Computed values

Formula; Symmetry; Functional; Volume per atom [Å3/atom]
C₂₈H₂₄N₈O₁₀Zn; P-1; r2SCAN+rVV10; 9.1
ScZr₅; Amm2; r2SCAN meta-GGA; 23.6
Ti₄AlC₂S; P-6m2; r2SCAN meta-GGA; 13.2
HgNF; P21/c; r2SCAN+rVV10; 19.8